{"compound": "CH₃CHI adsorbed on Mo(110) with an I precoverage of 5.3 nm⁻²", "system": "lateral cell area: 1.12 nm²", "method": "r2SCAN+rVV10//rev-vdW-DF2", "remark": "the same calculation in rev-vdW-DF2 missed its lab check on clean surfaces; the layer rearranges into a higher form than its reference, and a lower one may exist", "formation energy relative to CH₄(g), HI(g) and H₂(g) [eV]": 1.66}
{"compound": "interstitial H in amorphous Ga-Sn oxide (Ga:Sn = 1:1)", "system": "mean over sites, Fermi level at the conduction band minimum, against ½H2", "method": "HSE06 (relaxed in HSE06)", "remark": "a learned potential made the glass; not checked against measurements", "ΔEf (charge +1) [eV]": -0.81, "E_f (q = -1, hydride only at q = -1) [eV]": 1.15}